Computed values

Task: estimate the SG4 result for GaNaK2H6 (Fm-3m, No. 225) (remark: doubtful: the cell and its end members may not have kept one structure).
Answer: ΔH_mix relative to K3GaH6 (Fm-3m) and Na3GaH6 (Fm-3m) -72.46 meV per atom